At the r²SCAN level, rhombohedral In2PtGeO6 (No. 146) (+2.4% uniaxial strain along [0001]) shows a mean transverse strain of -0.729 %.